Relaxed structures from a DFT study of interstitial H near the interface of orthorhombic Hf0.5Zr0.5O2(100) on amorphous Al2O3

They can include metastable forms and reference structures, such as a clean host or a free molecule. Learned potentials proposed many of the starting structures, and made any amorphous part.

A periodic cell (Al108HHf50O362Zr50, net moment 1 μB), relaxed in HSE06:
571
Lattice="11.3553 11.343 0 -11.2586 11.343 0 0 0 24.4208" pbc="T T T"
O 7.161 15.308 0.044
O -7.691 8.175 0.119
O 3.61 8.172 0.123
O -3.768 8.672 0.104
O 7.547 8.662 0.104
O -6.826 10.779 0.095
O 4.481 10.78 0.099
O -5.055 12.941 0.097
O 6.251 12.946 0.096
O -4.147 15.307 0.056
O 1.376 3.392 0.166
O -2.677 6.104 0.17
O 1.43 14.739 0.17
O -6.558 15.836 0.232
O 4.751 15.839 0.232
O -2.626 17.442 0.175
O -1.232 10.071 0.392
O 10.077 10.066 0.397
O -0.17 6.459 0.515
O -9.499 10.989 0.521
O 1.811 10.991 0.515
O -2.285 13.525 0.489
O 9.039 13.531 0.505
O -0.121 17.799 0.516
Zr -4.897 11.113 0.946
Zr 6.408 11.121 0.955
Zr -2.439 4.246 1.148
Zr 4.146 6.382 1.056
Zr -9.349 12.984 1.132
Zr 1.959 12.985 1.134
Zr 4.194 17.729 1.057
Zr -0.204 8.311 1.23
Zr -2.39 15.588 1.152
Zr -0.155 19.652 1.234
Hf 1.075 5.065 1.417
Hf 1.126 16.408 1.419
Hf -3.75 7.211 1.504
Hf -8.06 9.734 1.463
Hf 3.247 9.733 1.464
Hf -5.721 14.387 1.466
Hf 5.586 14.391 1.466
Hf -3.702 18.551 1.506
Hf -1.391 11.96 1.551
Hf 9.919 11.959 1.554
O -7.483 13.173 1.803
O 3.825 13.176 1.804
O -3.154 10.961 1.961
O 8.154 10.962 1.965
O -0.66 4.059 2.083
O 1.535 8.617 2.077
O -0.61 15.397 2.081
O 1.586 19.956 2.077
O -5.379 6.187 2.236
O 5.926 6.187 2.239
O -1.858 7.926 2.419
O -1.809 19.267 2.423
O 0.416 1.146 2.49
O 2.795 5.649 2.521
O -6.221 10.221 2.464
O 5.086 10.223 2.468
O 0.463 12.489 2.488
O 2.844 16.992 2.522
O -3.954 14.759 2.564
O 7.354 14.761 2.56
O -7.451 8.007 2.737
O 3.854 8.009 2.739
O -5.207 12.566 2.708
O 6.1 12.568 2.709
O 1.625 3.407 2.787
O -2.941 5.672 2.797
O 1.673 14.75 2.79
O -2.893 17.013 2.8
O -0.756 10.298 2.876
O -0.706 21.638 2.88
O 0.381 6.424 3.093
O -4.207 8.552 3.098
O 7.1 8.552 3.099
O -8.658 10.953 3.118
O 2.648 10.957 3.116
O 0.43 17.766 3.094
O -1.862 13.125 3.208
O 9.447 13.123 3.213
O -6.378 15.3 3.215
O 4.929 15.302 3.215
Zr -2.514 9.657 3.707
Zr 8.793 9.657 3.708
Zr -6.913 11.981 3.726
Zr 4.395 11.981 3.728
Zr -0.159 2.895 3.779
Zr 2.112 7.434 3.788
Zr -0.111 14.237 3.779
Zr 2.161 18.777 3.788
Zr -4.715 5.133 3.862
Zr -4.668 16.475 3.863
Hf 3.074 4.089 4.114
Hf -1.42 6.371 4.074
Hf -5.976 8.653 4.087
Hf 5.331 8.653 4.089
Hf -10.502 10.899 4.103
Hf 0.804 10.899 4.102
Hf -3.698 13.189 4.077
Hf 7.611 13.19 4.078
Hf 3.123 15.432 4.116
Hf -1.372 17.715 4.077
O -3.569 11.123 4.632
O 7.739 11.123 4.634
O -8.063 13.372 4.631
O 3.245 13.373 4.633
O -1.283 4.345 4.671
O -5.847 6.622 4.707
O 5.46 6.622 4.709
O 0.962 8.868 4.656
O -1.235 15.688 4.67
O 1.011 20.21 4.657
O 0.159 1.288 5.125
O 2.421 5.832 5.122
O -2.081 8.105 5.086
O -6.607 10.394 5.116
O 4.699 10.395 5.118
O 0.207 12.63 5.124
O 2.469 17.175 5.123
O -2.034 19.449 5.089
O -4.314 14.882 5.184
O 6.994 14.882 5.181
O 1.325 3.551 5.411
O -3.201 5.833 5.381
O -7.74 8.127 5.385
O 3.567 8.127 5.386
O -0.916 10.372 5.449
O -5.441 12.643 5.378
O 5.866 12.643 5.379
O 1.373 14.893 5.413
O -3.153 17.176 5.382
O -0.867 21.715 5.451
O -0.166 6.582 5.807
O -4.667 8.868 5.797
O 6.64 8.868 5.798
O -9.201 11.099 5.831
O 2.105 11.1 5.83
O -2.404 13.381 5.823
O 8.903 13.381 5.825
O -6.901 15.65 5.838
O 4.406 15.65 5.84
O -0.118 17.924 5.808
Zr -2.553 4.087 6.413
Zr 4.234 6.367 6.409
Zr -0.292 8.634 6.405
Zr -4.791 10.903 6.391
Zr 6.516 10.903 6.392
Zr -9.301 13.133 6.406
Zr 2.007 13.132 6.407
Zr -2.505 15.43 6.413
Zr 4.283 17.711 6.409
Zr -0.243 19.977 6.407
Hf 0.968 5.149 6.725
Hf -3.538 7.425 6.712
Hf -8.043 9.701 6.743
Hf 3.264 9.702 6.744
Hf -1.274 11.963 6.726
Hf 10.033 11.963 6.727
Hf -5.76 14.221 6.746
Hf 5.547 14.222 6.746
Hf 1.016 16.491 6.725
Hf -3.489 18.768 6.714
O -0.722 3.999 7.309
O -5.223 6.275 7.258
O 6.084 6.275 7.259
O 1.538 8.604 7.307
O -2.989 10.837 7.318
O 8.317 10.838 7.322
O -7.473 13.073 7.308
O 3.835 13.073 7.309
O -0.674 15.341 7.309
O 1.587 19.946 7.308
O 0.461 1.119 7.729
O 2.736 5.675 7.706
O 0.51 12.462 7.729
O 2.785 17.018 7.707
O -1.777 7.959 7.761
O -6.252 10.212 7.794
O 5.055 10.212 7.796
O -3.991 14.762 7.757
O 7.315 14.763 7.755
O -1.728 19.302 7.762
O -2.852 5.679 7.989
O -7.405 7.962 8.007
O 3.903 7.963 8.007
O -0.659 10.209 8.041
O -5.112 12.502 8.043
O 6.195 12.503 8.045
O -2.804 17.022 7.989
O -0.611 21.553 8.043
O 1.616 3.398 8.058
O 1.664 14.74 8.059
O 0.39 6.307 8.449
O 0.439 17.648 8.45
O -4.13 8.528 8.45
O 7.177 8.528 8.452
O -8.608 10.822 8.498
O 2.7 10.822 8.499
O -1.844 13.123 8.481
O 9.463 13.124 8.483
O -6.348 15.336 8.488
O 4.959 15.336 8.489
Zr -0.189 2.867 9.05
Zr -4.67 5.162 9.011
Zr 2.131 7.387 9.009
Zr -6.862 11.927 9.049
Zr -0.141 14.211 9.05
Zr -4.623 16.506 9.012
Zr 2.179 18.729 9.011
Zr -2.454 9.715 9.083
Zr 8.853 9.716 9.086
Zr 4.446 11.927 9.051
Hf -10.472 10.816 9.3
Hf 0.835 10.816 9.299
Hf 3.111 4.004 9.369
Hf -1.413 6.394 9.353
Hf -5.912 8.577 9.406
Hf 5.396 8.578 9.407
Hf -3.642 13.195 9.419
Hf 7.667 13.194 9.421
Hf 3.159 15.348 9.369
Hf -1.365 17.737 9.354
O -5.915 6.54 9.832
O 5.391 6.541 9.832
O 0.953 8.815 9.928
O -8.044 13.315 9.949
O 1 20.157 9.928
O -1.216 4.374 10.002
O -3.575 11.175 9.982
O 7.732 11.175 9.988
O 3.264 13.315 9.951
O -1.172 15.715 10
O 2.465 5.736 10.238
O 2.515 17.079 10.239
O 0.215 1.195 10.295
O 0.262 12.539 10.296
O -4.214 14.938 10.339
O 7.098 14.938 10.336
O -1.994 8.121 10.416
O -1.945 19.463 10.416
O -3.227 5.89 10.545
O -6.55 10.336 10.509
O 4.757 10.336 10.512
O -3.18 17.234 10.545
O -0.985 10.436 10.636
O 10.319 10.438 10.639
O 1.321 3.482 10.722
O -7.767 8.063 10.667
O 3.539 8.064 10.666
O -5.506 12.694 10.721
O 5.802 12.694 10.726
O 1.369 14.826 10.724
O -4.51 8.903 11.005
O 6.798 8.903 11.008
O -0.171 6.621 11.175
O -9.181 10.929 11.195
O 2.125 10.929 11.197
O -2.354 13.37 11.163
O 8.955 13.371 11.166
O -6.883 15.583 11.23
O 4.426 15.581 11.232
O -0.123 17.96 11.177
Zr -9.38 12.903 11.531
Zr 1.928 12.904 11.53
Zr 4.109 6.28 11.638
Zr 4.16 17.623 11.639
Zr -2.675 4.163 11.652
Zr -0.237 8.76 11.651
Zr -4.783 10.863 11.701
Zr 6.523 10.862 11.708
Zr -2.627 15.505 11.65
Zr -0.19 20.103 11.652
Hf 0.804 5.059 11.885
Hf 0.853 16.401 11.892
Hf -3.424 7.42 11.961
Hf -3.374 18.765 11.964
Hf -7.911 9.54 12.119
Hf 3.396 9.54 12.118
Hf -1.246 11.956 12.177
Hf 10.058 11.956 12.185
Hf -5.933 14.074 12.227
Hf 5.372 14.072 12.233
O 5.91 6.847 12.339
O -5.398 6.852 12.34
O -0.85 4.135 12.656
O 2.355 5.932 12.729
O -2.862 10.684 12.714
O 8.443 10.688 12.731
O -0.804 15.472 12.655
O 2.409 17.276 12.729
O 1.511 8.543 12.793
O -7.845 13.325 12.767
O 3.46 13.324 12.771
O 1.559 19.883 12.792
O 0.386 1.651 12.927
O 0.438 12.989 12.926
O -4.157 14.723 12.96
O 7.15 14.725 12.957
O -2.99 5.711 13.095
O -1.624 8.091 13.128
O -0.182 10.358 13.115
O -2.942 17.051 13.093
O -1.579 19.432 13.124
O -0.129 21.703 13.111
O -6.096 9.791 13.184
O 5.21 9.786 13.182
O 6.151 12.249 13.222
O -5.152 12.252 13.215
O -7.487 7.709 13.434
O 3.819 7.704 13.426
O -3.91 8.253 13.836
O 7.393 8.257 13.838
O -1.878 1.985 13.908
Al -0.339 2.992 13.944
O 1.368 3.879 13.915
Al -5.676 7.813 13.889
Al 5.63 7.809 13.884
O -8.433 10.44 13.905
O 2.877 10.441 13.908
O -1.827 13.317 13.903
Al -0.29 14.328 13.941
O 1.415 15.223 13.906
Al 2.114 7.166 14.048
Al 2.162 18.508 14.048
Al -2.628 9.509 14.082
Al 8.669 9.512 14.104
O -6.848 15.147 14.14
O 4.458 15.147 14.143
Al 2.889 2.907 14.193
Al 1.206 9.917 14.199
Al 2.934 14.253 14.194
Al 1.252 21.256 14.199
Al -3.34 14.064 14.357
Al 7.967 14.082 14.361
O 0.317 6.384 14.469
O 0.366 17.719 14.46
Al -3.626 5.76 14.741
Al -1.124 7.363 14.74
Al -3.574 17.079 14.738
Al -1.073 18.701 14.729
O -5.379 6.09 14.791
O 5.934 6.083 14.793
Al -4.857 11.666 14.842
Al 6.457 11.677 14.854
Al -7.093 9.946 15.014
Al 4.216 9.945 15.015
Al 4.475 5.178 15.203
Al 4.522 16.525 15.203
O 1.595 8.43 15.293
O -3.523 10.548 15.269
O 7.782 10.557 15.295
O 1.639 19.769 15.291
O -3.219 4.156 15.408
Al 0.969 4.975 15.402
O 2.759 5.821 15.354
O -1.264 9.059 15.402
O -3.163 15.478 15.409
Al 1.015 16.312 15.4
O 2.804 17.162 15.355
O -1.21 20.396 15.392
O -6.03 8.53 15.493
O 5.26 8.515 15.487
O -4.254 13.147 15.494
O 7.042 13.17 15.493
O -0.502 3.89 15.581
O -10.529 10.973 15.642
O 0.785 10.975 15.644
O -8.91 13.438 15.552
O 2.381 13.456 15.557
O -0.449 15.214 15.582
O -2.38 6.606 15.734
O -2.32 17.924 15.72
O -6.239 11.317 15.81
O 5.069 11.317 15.81
O -8.067 9.935 16.534
O 3.254 9.925 16.544
Al -9.588 12.236 16.509
Al 1.709 12.25 16.514
Al -1.939 4.02 16.643
Al -0.284 9.964 16.592
Al -1.885 15.327 16.647
Al -0.251 21.312 16.588
O 4.442 4.895 16.956
Al 6.116 8.124 16.981
Al -5.182 8.156 17
Al 2.214 8.636 16.956
Al -3.089 10.306 16.964
Al 8.187 10.311 17.01
O 4.49 16.25 16.956
Al 2.253 19.986 16.953
O -2.222 2.355 17.25
O 1.164 5.235 17.225
O 7.869 8.584 17.23
Al -3.926 13.33 17.188
Al 7.379 13.365 17.186
O 1.208 16.579 17.222
O -3.446 8.634 17.333
O -2.175 13.668 17.269
O -4.659 6.471 17.43
O -1.486 10.903 17.446
O 9.812 10.922 17.44
O -4.606 17.787 17.429
Al 2.918 5.658 17.486
Al -6.962 10.999 17.498
Al 4.347 11.001 17.496
Al 2.962 17.009 17.481
Al -2.691 18.197 17.643
O 0.483 1.389 17.748
Al -2.751 6.887 17.682
O 3.09 7.377 17.778
O 0.718 9.164 17.814
O -3.948 11.64 17.762
O 7.353 11.69 17.767
O 0.523 12.726 17.758
O 3.128 18.728 17.778
O 0.755 20.513 17.811
O -5.961 9.42 17.933
O 5.385 9.41 17.929
O -8.467 11.973 17.86
O 2.841 11.98 17.853
O -4.811 14.564 17.89
O 6.495 14.592 17.9
Al -5.325 16.195 17.915
Al 5.981 16.222 17.915
O -2.324 5.088 17.989
O -2.263 16.413 17.983
Al -1.187 1.233 18.16
Al -1.143 12.547 18.2
O -0.979 7.151 18.269
O -0.936 18.494 18.261
Al 0.21 5.849 18.602
Al 0.255 17.193 18.597
H 8.105 9.601 18.985
O -6.198 11.645 19.005
O 5.105 11.622 19.009
Al -9.616 12.419 19.178
Al 1.695 12.421 19.179
O 3.098 5.337 19.306
Al 0.044 8.335 19.314
O 3.143 16.686 19.302
Al 0.09 19.679 19.309
O 1.21 6.993 19.494
Al -4.372 11.447 19.474
Al 6.948 11.428 19.48
O 1.254 18.339 19.491
Al -6.317 9.219 19.617
Al 4.987 9.218 19.608
O -3.33 6.81 19.727
O -5.405 16.282 19.679
O 5.898 16.294 19.681
O -3.279 18.147 19.73
O -1.146 2.089 19.751
O 1.657 2.83 19.755
O -0.468 4.716 19.77
Al 3.051 7.239 19.767
O -8.094 9.198 19.843
O 3.211 9.195 19.832
O -1.084 13.44 19.77
O 1.71 14.177 19.755
O -0.416 16.067 19.774
Al 3.096 18.585 19.765
O -6.324 7.48 19.873
O 4.985 7.478 19.873
Al -2.276 5.134 19.959
O -10.781 11.185 19.994
O 0.526 11.183 19.989
Al -2.225 16.477 19.962
O -1.475 8.901 20.145
O -2.512 11.503 20.055
O 8.782 11.5 20.121
Al 3.085 15.221 20.248
O -1.426 20.242 20.153
O -3.198 3.694 20.317
Al 3.032 3.874 20.253
Al 6.303 6.46 20.349
O -6.824 14.178 20.339
O 4.482 14.176 20.323
O -3.148 15.038 20.316
Al 0.054 3.175 20.403
Al -5.004 6.467 20.352
O -4.91 10.019 20.365
O 6.358 10.028 20.402
Al -6.819 12.422 20.448
Al 4.497 12.419 20.449
O -4.469 12.975 20.368
O 6.826 12.973 20.362
Al 0.113 14.529 20.41
O -8.497 11.88 20.511
O 2.813 11.879 20.509
Al -4.996 14.723 20.483
Al 6.307 14.725 20.464
Al -2.678 13.308 20.642
Al 8.619 13.305 20.649
Al -1.068 10.592 20.67
Al 10.244 10.597 20.683
Al -9.256 10.236 20.754
Al 2.054 10.235 20.75
O 0.825 8.936 20.978
O 0.869 20.279 20.978
Al -2.401 7.697 21.151
Al -2.352 19.029 21.163
O -1.988 5.99 21.566
O -1.939 17.325 21.574
O 3.034 7.168 21.814
O 3.081 18.514 21.812
O 2.486 4.288 21.94
O 2.545 15.634 21.94
O -3.567 8.715 22.039
O 7.742 8.708 22.041
O -6.267 11.642 21.973
O 5.034 11.661 21.992
O 0.184 2.743 22.116
O -4.887 6.264 22.087
Al -4.996 10.299 22.117
Al 6.289 10.311 22.144
O 0.243 14.096 22.121
O -4.844 17.602 22.086
O -5.035 14.87 22.293
O 6.255 14.879 22.28
O 0.463 6.356 22.45
Al 0.266 8.114 22.416
O -8.527 10.091 22.423
O 2.784 10.089 22.42
O -1.019 10.56 22.422
O 10.294 10.553 22.432
O -2.535 13.408 22.41
O 8.759 13.415 22.418
Al 0.318 19.454 22.418
O 0.514 17.696 22.451
O -6.013 8.892 22.567
O 5.293 8.891 22.589
Al 2.12 5.898 22.651
Al 2.173 17.243 22.652
Al -7.715 8.549 22.811
Al 3.589 8.546 22.815
Al 1.76 2.97 22.914
O -1.446 7.982 22.9
Al 1.817 14.321 22.918
O -1.394 19.32 22.901
Al -4.713 7.785 23.119
Al 6.595 7.78 23.119
Al -7.63 11.482 23.11
Al 3.668 11.482 23.119
Al -1.25 5.998 23.296
Al -1.198 17.337 23.301
Al -1.142 2.465 23.432
Al -2.466 9.578 23.413
Al 8.84 9.572 23.417
O -3.892 10.863 23.404
O 7.412 10.859 23.418
O -8.548 12.94 23.389
O 2.757 12.943 23.395
Al -3.976 13.845 23.399
Al -1.087 13.808 23.426
Al 7.305 13.853 23.379
Al -5.205 16.329 23.416
Al 6.1 16.335 23.412
O -1.271 4.223 23.783
O 0.806 8.937 23.84
Al 0.235 10.674 23.828
O -1.222 15.563 23.787
O 0.857 20.274 23.844
Al 0.287 22.013 23.834
O -0.176 1.088 24.236
O -0.129 12.434 24.237
O -5.386 6.688 24.341
O 5.924 6.684 24.343
O 2.424 5.824 24.377
O 2.474 17.171 24.378
